SiO2/Si0.75Ge0.25(001) strained to Si, Si dangling bond (backed by two Si and one Ge, a model of the Pb1 centre) near the interface, 1.0 Å into the Si0.75Ge0.25 from interface 1, total charge +1, reaction: Si-F → bare Si + F in a nearby bond by hybrid DFT (HSE06) (remark: one path at one site in one model; the bonds that change differ from those named; not checked against measurements) → relative energy of the transition state, referenced to the neutral passivated site and a Si0.75Ge0.25 VBM hole 2.33 eV